When CNScTa [P4/nmm, no. 129] is calculated with r2SCAN meta-GGA, the volume is 11.2 Å³ per atom.
When BiS4Tl [Pcca, no. 54] (temperature: 300) is calculated with Boltzmann equation in r2SCAN+rVV10, the mean lattice thermal conductivity at 300 K by the Boltzmann equation in r2SCAN is 0.76 W/(m K), the lattice thermal conductivity in its worst direction at 300 K by the Boltzmann equation in r2SCAN is 0.52 W/(m K), the ratio of the best direction's lattice thermal conductivity to the worst's at 300 K by the Boltzmann equation in r2SCAN is 1.85, the mean width of the phonons, as a share of their frequency, at 300 K by the Boltzmann equation in r2SCAN is 5.80 % and the share of the lattice thermal conductivity that is tunnelling between modes at 300 K by the Boltzmann equation in r2SCAN is 25.00 %.
When orthorhombic FeLaO3 [Pnma, no. 62] is calculated with r2SCAN+U, an upper bound, the depth of the polar well is 0.0 meV per atom and the barrier to reversing the polarisation is 0.0 meV per atom.
We ran r2SCAN meta-GGA on NaY2S3 [P63/mmc] and found that its density is 3.68 g/cm³, its energy above competing phases is 66 meV/atom, its cohesive energy is 5.15 eV/atom and its states at Fermi level is 0.33 per eV per atom.
We ran HSE06 hybrid DFT on zircon (O4SiZr) (temperature: 300) and found that its lattice thermal conductivity in its best direction at 300 K by the Boltzmann equation in HSE06 is 23.65 W/(m K), its mean lattice thermal conductivity with one isotope of each element at 300 K by the Boltzmann equation in HSE06 is 21.25 W/(m K), its share of the heat-carrying phonons' scattering that is by four-phonon collisions at 300 K by the Boltzmann equation in HSE06 is 3.7 %, its free path beyond which half of the heat is carried at 300 K by the Boltzmann equation in HSE06 is 50.5 nm, its lattice thermal conductivity along a at 300 K by the Boltzmann equation in HSE06 is 19.45 W/(m K) and its lattice thermal conductivity along b at 300 K by the Boltzmann equation in HSE06 is 19.45 W/(m K). When it is measured, the thermal conductivity is 0.0401 W/(cm K) (zircon, single crystal, in the basal plane, 318.7 K, natural crystal with some impurity).
We ran r2SCAN meta-GGA on the (111) face of C49 Si2Zr and found that its work function is 4.00 eV. In the lab, Si2Zr (Cmcm) shows a work function of 3.95 eV.
When CsBrCl2 [P63/mmc] is calculated with HSE06+D3, the theoretical band gap is 3.66 eV.
When F3O6TiW2 [P3m1, no. 156] is calculated with DFT (PBEsol), the formation energy is -2.63 eV per atom.